Compound; Space group; Theory; DOS within ~0.4 eV of EF [states/eV per atom]
hexagonal Zn-In compound Zn15In; P-6m2; DFT (r2SCAN); 0.195